DFT results

When TiZrHf2N4 [P2/m, no. 10] is calculated with DFT (PBE), the a is 5.509 Å, the b-axis lattice constant is 3.176 Å and the lattice parameter c is 5.510 Å.